DFT results

We ran r2SCAN+SOC on Pt2Si (space group I4/mmm) and found that its density of states within about 0.4 eV of the Fermi level is 0.280 states/eV per atom. When YFeB (101) (space group P4/nmm, No. 129) (12.7 Å film) is calculated with GGA-PBEsol, the density of states within about 0.2 eV of the Fermi level is 1.014 states/eV per atom, the spin polarisation near the Fermi level is -15.04 % and the largest spin moment on one atom is 0.791 μB. We ran HSE on a neutral missing vanadium atom in TaVRh6 (space group P4/mmm, No. 123) (32-atom cell, from the pure elements) (remark: doubtful: it includes the strain energy of another functional's geometry) and found that its formation energy is 3.82 eV. When Y5Bi4S (110) (space group I4/m, No. 87) (13.6 Å film) is calculated with LDA (remark: doubtful), the density of states within about 0.2 eV of the Fermi level is 0.281 states/eV per atom.